{"compound": "GaN", "space_group": "P63mc, #186", "system": "substitutional Sc on the Ga site at a perfect basal ⟨a⟩ screw dislocation, Burgers vector 1/3⟨11-20⟩, line along ⟨11-20⟩, core structure: shuffle set, in the middle of a six-membered ring, one defect per 12.7 Å of line", "method": "r2SCAN", "shortest interatomic distance to Sc at the core in charge state 0 [Å]": 2.10, "Löwdin charge on Sc at the dislocation core in charge state 0 [e]": 1.28, "separation between the most favourable binding site and the centre of the dislocation core in charge state 0 [Å]": 1.3, "excess Voronoi volume of its most stable site in the clean dislocation core, for charge state 0 [%]": 2.1}